Simulation summary

With ωB97X-D3(BJ), we obtain for the reaction WBr5(g) + SiH4(g) → W(SiH3)Br4(g) + HBr(g) a change in entropy from reactants to products at 298 K and 1 bar of 13.0 J/(mol K) and a zero-point energy difference (products minus reactants) of -1.7 kJ/mol.